Simulation summary

## transition state of the gas-phase abstraction Cu(hfac)(vtms) + CH3 → Cu(Si(CH2)(CH3)2(CHCH2))(hfac) + CH4, doublet path; hfac: hexafluoroacetylacetonate, vtms: vinyltrimethylsilane, SiC5H12
ωB97X-D3(BJ) results
interatomic distance R(C-H) of the cleaving bond: 1.33 angstrom
C-H Mayer bond order (breaking bond): 0.51
length of the forming C–H bond: 1.37 angstrom
Mayer bond order of the developing carbon–hydrogen bond: 0.53

## HZO (space group #65), point defect Li$_{\mathrm{Hf}}$
r2SCAN results
remark: this charge state isn't settled
lithium Bader net charge at a total defect charge of 0: 0.91 e
lithium Bader net charge at a total defect charge of -3: 0.92 e